Computed values

DFT-PBEsol gives LiCo2GaO4 (C2/m, #12) (remark: doubtful) a density of states within about 0.2 eV of the Fermi level of 0.088 states/eV per atom.
DFT-PBEsol predicts that the (110) surface of PtNi4Al5 (P4/mmm) (4.1 Å film) has a density of states within about 0.2 eV of the Fermi level of 0.723 states/eV per atom.
Measurements on Fe2As (P4/nmm) find an ordered moment of 1.28 μB (Cu2Sb type, for Fe, site M(I)). DFT-PBEsol gives diiron arsenide (P4/nmm, #129) a density of states within about 0.2 eV of the Fermi level of 0.988 states/eV per atom, a spin polarisation near the Fermi level of -72.79 % and a largest spin moment on one atom of 2.165 μB.
DFT-r2SCAN gives the (110) surface of TaWO4 (I41md) (9.8 Å film) a density of states within about 0.2 eV of the Fermi level of 0.246 states/eV per atom.
DFT-PBEsol gives the (001) facet of MoPt2-type VNi2 (t_film = 11.3 Å) a density of states within about 0.2 eV of the Fermi level of 1.210 states/eV per atom.
DFT-PBEsol gives γ-Nb4N3 a density of states within about 0.2 eV of the Fermi level of 0.403 states/eV per atom.
r2SCAN+D3(BJ) gives distrontium nitride (R-3m, #166) a density of states within about 0.2 eV of the Fermi level of 0.289 states/eV per atom and a mean Fermi velocity of 5.133 10⁵ m/s.
PBE+rVV10L predicts that a (111) film of cobalt metal (ca. 8 Å thick) has a density of states within about 0.2 eV of the Fermi level of 0.821 states/eV per atom, a spin polarisation near the Fermi level of -63.79 % and a largest spin moment on one atom of 1.729 μB.
DFT-PBE gives the (001) facet of FeB-type manganese monoboride (t_film = 6.2 Å) a density of states within about 0.2 eV of the Fermi level of 0.730 states/eV per atom, a spin polarisation near the Fermi level of 22.38 % and a largest spin moment on one atom of 2.519 μB.
optB88-vdW predicts that the (010) surface of HfTiSi4 (Amm2) (7.2 Å film) has a density of states within about 0.2 eV of the Fermi level of 0.698 states/eV per atom.
DFT-PBE predicts that the (100) facet of C11b niobium disilicide (t_film = 8.2 Å) has a density of states within about 0.2 eV of the Fermi level of 0.528 states/eV per atom.
PBE+D3(BJ) gives a sheet of TlGaSeTe (R3m, #160) (1 ML) a density of states within about 0.2 eV of the Fermi level of 0.083 states/eV per atom.